{"compound": "lanthanum nickel oxide (La2Ni2O5)", "space_group": "C2/c", "system": "pressure: 4 GPa", "method": "r2SCAN meta-GGA", "volume [A^3/atom]": 12.3}
{"compound": "TaNbFe", "space_group": "Fmmm", "method": "SevenNet-l3i5 (machine-learned potential)", "B0 [GPa]": 183}